| compound | space group | functional | V/N [Å3/atom] |
|---|---|---|---|
| LaScCS | R3m, No. 160 | DFT (PBEsol) | 19 |